At the HSE06 level, a Sn interstitial defect in beta-Si3N4 in P6_3/m (in the most stable geometry along its diffusion pathway) (remark: not checked against measurements) shows a ΔV_rel (q = +2, EF = EV) of 7.2 Å³ and a relaxation volume in charge state +2 with the Fermi level at the conduction band minimum of 11.6 Å³.
According to PBE0-D3(BJ), gaseous WO(NH2)4 has a W-O internuclear separation (center-ligand) of 1.698 angstrom, a shortest center-to-ligand W-N distance of 1.969 angstrom, a longest W–N coordination distance at the W center of 1.983 angstrom, an IAO partial charge of the central W atom of 1.82 e and a central-atom W charge from Bader charge analysis of 2.89 e.
According to r²SCAN+rVV10, Al_4/4H-SiC(0001) with each topmost Si atom capped by one H (unreacted with the surface) (remark: this method missed its lab check; a larger cell may hold a lower, longer shape) has an energy of the heaped or upright form less the flat-lying form of 0.12 eV.
According to ωB97M-V/SMD//B3LYP-D4 with no outer waters, [SnF(OH)(H2O)2] dissolved in water (see-saw coordination, S = 0 state) has a Wiberg index for the tin–fluorine bond of 0.48, a Wiberg bond index (WBI) between Sn and the hydroxo ligand of 0.63 and a Sn–O(water) Wiberg bond order of 0.20.